Computed values

PBEsol on r2SCAN+rVV10 geometries run on freestanding (201)-oriented antipolar Pbca ZrO2 thin film with a thickness of 5 cation layers, indices based on a 10.1 × 5.3 × 5.1 Å unit cell, bare surfaces (remark: not checked against measurements; it may have no barrier to the lower form; only metastable) finished: surface energy (mean of both faces) = 1.45 J/m2, ΔE_tot w.r.t. the bulk P21/c phase = 720.9 meV per cation, absolute vacuum-level difference between the two surfaces = 0.23 eV
rev-vdW-DF2 run on orthorhombic Ni2Si(110) slab (Pnma, #62), outer planes as cut: Ni/Ni/Ni/Si at depths of 0.0/0.2/0.6/0.8 Å, axes: 5.0 × 3.7 × 7.0 Å (remark: not checked against measurements) finished: surface energy (at mid-range chemical potentials) = 2.41 J/m2, surface energy (Si-poor limit) = 2.33 J/m2, surface energy (Si-rich limit) = 2.49 J/m2
HSE06 on r2SCAN+rVV10 geometries run on unsupported 6-cation-layer (010) slab cleaved from ferroelectric o-HfO2 (Pca21), c as polar axis, peroxo groups on both surfaces from 1 additional O per 26 Å² on each (remark: not checked against measurements) finished: surface energy (mean of both faces, relative to the crystal and free O2 at 0 K) = 2.06 J/m2, energy with respect to the bulk monoclinic (P21/c) phase and isolated O2 at 0 K = 637.7 meV per cation, ΔE_bulk of the parent phase relative to the m-phase (P21/c) = 72.4 meV per cation, reaction energy per O added to the bare film as a peroxide from O2 (negative if favourable) = 0.224 eV, absolute vacuum-level difference between the two surfaces = 0.00 eV, change in ionization potential relative to the bare film (from the bulk VBM, averaged over both surfaces) = 0.00 eV
r2SCAN+rVV10 run on (10-10) slab in vacuum with 4 cation layers cleaved from bulk wurtzite GaN (space group P6_3mc), no adsorbates (remark: not checked against measurements) finished: surface energy (mean of both faces) = 2.09 J/m2, energy referenced to the bulk hexagonal wurtzite (P63mc) crystal = 538.2 meV per cation, absolute vacuum-level difference between the two surfaces = 0.00 eV